Computed values

rev-vdW-DF2 predicts that W(CO)<sub>6</sub> on clean Pd(111) (adsorbed without dissociation, 0.95/nm²) (remark: at best metastable, as a reacted form is lower in r2SCAN+rVV10) has a d<sub>min</sub>(W_ads-Pd_surf) of 2.83 angstrom.